First-principles data

Boltzmann transport at a constant relaxation time (r2SCAN's bands fitted to HSE06's, with spin-orbit coupling) predicts that the tin germanide Sn$_3$Ge in No. 26 (temperature: 300, bands: hse06) has an intrinsic (undoped) thermoelectric power at 300 K of -30 μV K⁻¹.
Boltzmann transport at a constant relaxation time (r2SCAN's bands fitted to HSE06's, with spin-orbit coupling) gives HfSeTe in No. 10 (temperature: 300, bands: hse06) an intrinsic (undoped) thermoelectric power at 300 K of 81 μV K⁻¹.
Boltzmann transport at a constant relaxation time (r2SCAN's bands fitted to HSE06's, with spin-orbit coupling) predicts that the barium lead oxide Ba$_3$PbO in No. 194 (temperature: 300, bands: hse06) has an intrinsic (undoped) thermoelectric power at 300 K of 64 μV K⁻¹.
Boltzmann transport at a constant relaxation time (r2SCAN's bands fitted to HSE06's, with spin-orbit coupling) gives the yttrium bismuth oxide Y$_2$BiO$_2$ in No. 64 (temperature: 300, bands: hse06) an intrinsic (undoped) thermoelectric power at 300 K of 16 μV K⁻¹.
Boltzmann transport at a constant relaxation time (r2SCAN's bands fitted to HSE06's, with spin-orbit coupling) predicts that Hg$_2$SSe in No. 122 (temperature: 300, bands: hse06) has an intrinsic (undoped) thermoelectric power at 300 K of -76 μV K⁻¹.
Boltzmann transport at a constant relaxation time (r2SCAN's bands fitted to HSE06's, with spin-orbit coupling) predicts that Mg3PbO in Pm-3m (temperature: 300, bands: hse06) has an intrinsic (undoped) thermoelectric power at 300 K of 21 μV K⁻¹.
Boltzmann transport at a constant relaxation time (r2SCAN's bands fitted to HSE06's, with spin-orbit coupling) predicts that Li2LaScMg2Sb4 in P-3m1 (temperature: 300, bands: hse06) has an intrinsic (undoped) thermoelectric power at 300 K of -38 μV K⁻¹.
Boltzmann transport at a constant relaxation time (r2SCAN's bands fitted to HSE06's, with spin-orbit coupling) predicts that the bismuth copper telluride BiCuTe$_2$ in No. 160 (temperature: 300, bands: hse06) has an intrinsic (undoped) thermoelectric power at 300 K of -66 μV K⁻¹.
Boltzmann transport at a constant relaxation time (r2SCAN's bands fitted to HSE06's, with spin-orbit coupling) predicts that AgInTe2 in R3m (temperature: 300, bands: hse06) has an intrinsic (undoped) thermoelectric power at 300 K of -35 μV K⁻¹.